First-principles data

Compound	Symmetry	System	Theory	Result
Zn2HgRb2Cl6	P-1, No. 2	-	r2SCAN+rVV10	absolute value of eQV_zz/h at the mercury nucleus 51.6 MHz; highest NQR transition frequency for Hg 28.6 MHz
Pd9VMg2	P4/mmm, No. 123	-	r2SCAN+SOC	V orbital moment for magnetization along the c axis 0.019 μ_B; μ_orb of V (spins ∥ a) 0.018 μ_B
Bi4Pd15V	P4/mmm, No. 123	-	r2SCAN+SOC	magnetocrystalline anisotropy constant -0.043 MJ/m³; magnetocrystalline anisotropy (MCA) -0.090 meV per magnetic atom
Sr2(CN2)Cl2	C2/m	at 600 K	DFT-r2SCAN	four-phonon share of heat-carrying phonon scattering in per cent 15; percentage of lattice thermal conductivity from wave-like tunnelling 14